First-principles data

Formula	Symmetry	Case	Functional	Strain-induced change in total energy [meV per atom]	Uniaxial stress (tension positive) [GPa]
ordered In0.75Ga0.25P0.25Sb0.5As0.25	Pmm2	-1% uniaxial deformation along [001]	PET-OMat-S (machine-learned potential)	0.454	-0.456